Simulation summary

## VWTe4, two-dimensional crystal, lattice fixed to that of TaWTe4
LDA results
density of states within about 0.2 eV of the Fermi energy: 0.805 states/eV per atom
spin polarization near the Fermi level: -6.91 %
maximum local spin moment: 0.246 μ_B

## Ge3Sb4 (P31c, #159)
PBEsol results
remark: without LO-TO splitting
highest phonon wavenumber at q = 0 (without LO–TO splitting): 208 cm⁻¹

## Cd2FeO6, two-dimensional crystal
HSE06 results
maximum local spin moment: 3.181 μ_B

## HgZnSe2 (R3m, #160)
Stillinger-Weber (force field) results
bulk modulus K: 59 GPa